## 2H-MoS2 (P63/mmc), Na on Mo's site
DD-RSH-CAM results
nearest-neighbor Na-S distance (charge state 0): 2.54 Å
off-centre displacement of the Na atom at charge 0: 0.03 Å
nearest-neighbor Na-S distance (charge state -1): 2.55 Å
off-centre displacement of the Na atom at charge -1: 0.01 Å
nearest-neighbor Na-S distance (charge state -2): 2.54 Å
off-centre displacement of the Na atom at charge -2: 0.03 Å